Task: estimate the DFT (PBEsol) result for off-center S on Ti's site in TiSi2 (Fddd) (with a the shortest axis and c the longest) (remark: not checked against measurements; a lower pair with a displaced host atom isn't counted; only metastable, as the same atoms are lower as a pair).
Answer: E_f − E_f,min for S sites, Si-rich limit bounded by zero native defect formation energy 0.10 eV

Task: estimate the r2SCAN meta-GGA result for substitutional germanium on an ruthenium site in a-Ru46W28N26 (avg. over sites) (remark: not checked against measurements; a learned potential made the glass; only 2 sites gave a value; sites were chosen for an easy hop of the host's atom).
Answer: vacancy binding energy, Eb, with a neighbouring Ru vacancy (positive if attractive) 0.27 eV

Task: estimate the r2SCAN ΔSCF on r2SCAN+rVV10 geometries result for a C atom (in C9H24HfN3; bonded to 2 H, N and C; one of 3 alike) of the adsorbed product of the step Hf(NEtMe)4 → Hf(NEtMe)3* + NEtMe* on bare α-quartz SiO2(0001) surface closed by Si–O–Si bridges (coverage = 0.70/nm2) (remark: its lab check passed, but had no case like this; the product may have lower forms).
Answer: C 1s BE (vs. E_vac of the adsorbate-free surface, one-point calibration to experiment) 290.95 eV

Q: What does r2SCAN+rVV10 give for the reaction Sn (adatom) + Si (top layer) → Sn (top layer) + Si (adatom) (an adatom's exchange into the top layer) on clean Si0.5Ge0.5(001)-2×1, strained to the lattice of Si (−2.0%) (2.36 nm² cell) (remark: one random arrangement of the alloy)?
A: The zero-point energy correction to the reaction energy is -0.01 eV.

Task: estimate the r2SCAN+rVV10 on r2SCAN geometries result for an extra Ru atom in amorphous Sc2O3 (charge +3, Fermi level at mid-gap, mean over cells' lowest sites) (remark: not checked against measurements; a learned potential made the glass).
Answer: solution energy relative to bulk Ru 2.72 eV and dissolution energy with respect to a free Ru atom -3.95 eV

Q: What does r2SCAN+rVV10//rev-vdW-DF2 give for CF3 adsorbed on the Ir(100) surface (remark: the same calculation in rev-vdW-DF2 missed its lab check)?
A: The formation energy (gas-phase references: HF, CH4, H2) is 1.85 eV.

Q: What does ωB97X-D3(BJ) give for gaseous PtH(CH3)3(CO) (remark: a species has a lower, rearranged form)?
A: The μ is 1.92 D.

Q: What does rev-vdW-DF2 give for SiH3CH3 adsorbed on Ni/Si-terminated NiSi(111) precovered with 1.9 Me-amd per nm² (1.54 nm² cell, Me-amd: N,N'-dimethylacetamidinate)?
A: The net atoms-in-molecules (AIM) charge of the adsorbate is -0.04 e, the adsorption-induced work function shift Δφ is 0.17 eV and the highest harmonic vibrational frequency of the adsorbate is 3009 cm⁻¹.

Task: estimate the ωB97M-V/SMD//B3LYP-D4 result for H2F3⁻-induced Si–N scission of Si(OSiH3)3-NHSiH3 (SiON cluster model) in water (3 added explicit waters, c(etchant) = 1 mol/L, along the associative path) (remark: this method missed its lab check).
Answer: ΔGPC relative to isolated reactants (T = 25 °C) -26.9 kJ mol⁻¹

Task: estimate the rev-vdW-DF2 result for the reaction Ru(tmm)(CO)3* → Ru(CH2C(CH)CH2)(CO)3* + H* on Al-terminated RuAl(100) precovered with 14.9 Al per nm² (1.61 nm² cell, tmm: trimethylenemethane) (remark: this method missed its lab check on clean surfaces' barriers; the surface itself rearranges; an adsorbed state may be short-lived; the layer is metastable; a lower path, on which other bonds change too, may exist).
Answer: transition-state energy relative to the adsorbed reactant 2.19 eV

Q: What does r2SCAN on r2SCAN+rVV10 geometries give for a C atom (bonded to 3 H and C; C-C 1.52 Å) of intact adsorbed GaEt3 on ZrO2(-111) (monoclinic, hydroxylated, bridging OH at 4.5 nm⁻²) (coverage = 0.75/nm2) (remark: a bond of the surface opens)?
A: The ground-state q_Bader(C) is 0.00 e, the Bader charge of C with the core hole (hole charge included) is -1.08 e and the Bader electron gain ΔN of the adsorbate in response to core ionization (overestimates the transferred charge) is 0.11.

Task: estimate the r2SCAN ΔSCF on r2SCAN+rVV10 geometries result for a surface Ti atom (bonded to 5 O, and to F of the adsorbate; 1.6 Å below the adsorbate-free surface's top heavy atom) beside reacted HF (split into F (on Ti) and H (on O)) on hydroxylated anatase TiO2(001) at a terminal OH coverage of 4.7 nm⁻² (coverage = 0.78/nm2) (remark: its lab check passed, but had no case like this; the real surface's full reconstruction is left out; other products may be lower; less sure for a transition metal in a compound).
Answer: Ti 2p3/2 core-level shift with respect to the substrate line 0.27 eV, Ti 2p3/2 BE shift from the substrate line (initial-state part only) 0.11 eV and final-state (screening) contribution to the Ti 2p3/2 binding energy shift from the substrate line 0.16 eV

Task: estimate the HSE06-D3(BJ)//r2SCAN+rVV10 result for the reaction O-H* + SiH2Me2 → O-SiHMe2* + H2 (first ligand exchange) on hydroxylated m-HfO2(-111) (2.3 terminal OH nm⁻², 2.3 bridging OH nm⁻²) (A_cell = 1.31 nm²) (remark: other bonds change too).
Answer: calculated thin-slab Eg at the TS including surface states 5.37 eV, calculated electronic gap of the thin slab model with its surface states following the reaction and release of any volatile product 5.71 eV, E_HOMO − E_vac of the slab after the reaction step with any gaseous product removed -7.01 eV and position of the reacted slab's lowest empty electronic state relative to E_vac after release of any product gas -1.30 eV

Q: What does TASK give for Ga-site Sn near the a-HfO2/a-InGaZnO4 interface (1.2 Å into the a-InGaZnO4 from interface 1) (remark: one site in one model; one charge is only metastable; includes a wider rearrangement of the stack; an unsure charge correction; the same calculation in HSE06 missed its lab check)?
A: The thermodynamic transition level ε(+1/0) relative to the valence band maximum of amorphous InGaZnO4 is 4.30 eV.

Q: What does HSE06 hybrid DFT give for Zn migration by the interstitial mechanism in CaF2 (Fm-3m) (path: the lowest for long-range travel, charge +2) (remark: a rival form or path lies close; not checked against measurements)?
A: The lowest principal component of the activation elastic dipole tensor, transition state minus the orientation average of the ground state (positive if the crystal expands) is 2.4 eV, the intermediate principal component of the activation elastic dipole, saddle point minus orientation-averaged ground state (positive if it expands the crystal) is 7.7 eV and the largest eigenvalue of ΔPij = Pij(saddle) − ⟨Pij(ground state)⟩ averaged over orientations (positive for lattice expansion) is 8.5 eV.

Q: What does HSE06 at r2SCAN's lattice give for the (N_P–O_P) defect complex in indium monophosphide (charge +1, Cs symmetry, local vibrational mode: the 2nd highest of 6) (remark: the structure may be metastable in r2SCAN)?
A: The harmonic frequency calculated in the 64-atom host supercell with one k-point is 431 cm⁻¹.